DFT results

| formula | space group | functional | result |
|---|---|---|---|
| Ba2Zn2As3 | No. 12 | HSE06 hybrid DFT | computed least direct gap 0.62 eV; computed band gap with spin-orbit coupling 0.55 eV; computed least direct gap with spin-orbit coupling 0.61 eV |
| NbPd2Se3 | No. 11 | r2SCAN+rVV10 | nearest neighbours (Pd–Se) 2.47 Å; nearest neighbours (Nb–Se) 2.53 Å |
| NbW3S8 | No. 25 | r2SCAN+rVV10 | mean Bader charge (Nb) 1.70 e; mean Bader charge (W) 1.46 e; mean Bader charge (S) -0.76 e |
| BaAgAs | No. 187 | r2SCAN+rVV10 | shear modulus 33.2 GPa; Young's modulus 82.5 GPa; Poisson ratio 0.24; density 6.48 g/cm³; hydrostatic bulk modulus 51.8 GPa; universal anisotropy index 0.24 |
| ScHf2Co3 | No. 123 | r2SCAN+SOC | magnetic anisotropy constant 1.18 MJ/m³; magnetic anisotropy energy 0.23 meV per magnetic atom; magnetic anisotropy field 11 T; magnetic hardness parameter 4.62; bound on the energy product 14 kJ/m³; spin magnetisation 0.26 T |
| Ba2AlGe3 | Pmm2 | r2SCAN meta-GGA | plasma frequency 3.67 eV; rms Fermi velocity 5.68 ×10⁵ m/s; resistivity times mean free path 21.7 ×10⁻¹⁶ Ω m²; lowest plasma frequency 2.14 eV; highest plasma frequency 4.57 eV; resistivity times mean free path along best axis 14.3 ×10⁻¹⁶ Ω m² |
| Y3Mg3Ag2Au | No. 189 | r2SCAN meta-GGA | states at Fermi level with spin-orbit coupling 0.82 per eV per atom |
| Li2Ni(PO4)F | No. 62 | r2SCAN+U | net moment 0.0 μB per atom |
| aluminum arsenide | No. 136 | r2SCAN meta-GGA | elastic constant (C11) 91.1 GPa; elastic constant (C12) 57.5 GPa; elastic constant (C13) 45.5 GPa; elastic constant (C33) 145 GPa; elastic constant (C44) 34.2 GPa; elastic constant (C66) 27.8 GPa |
| SrMgSF2 | No. 99 | r2SCAN+SOC | valence spin splitting 0.00 meV; conduction spin splitting 0.00 meV |
| Rb2Zn2SnTe4 | No. 12 | r2SCAN+rVV10 | field gradient Vzz (Rb) -1.26 ×10²¹ V/m²; field gradient's asymmetry (Rb) 0.18; quadrupole coupling size (Rb) 4.07 MHz; highest NQR line (Rb) 2.05 MHz; field gradient Vzz (Zn) -2.99 ×10²¹ V/m²; field gradient's asymmetry (Zn) 0.42 |
| Cs2CrSe2S | No. 15 | r2SCAN+rVV10 | mean Bader charge (Cs) 0.79 e; mean Bader charge (Cr) 1.30 e; mean Bader charge (Se) -0.91 e; mean Bader charge (S) -1.05 e |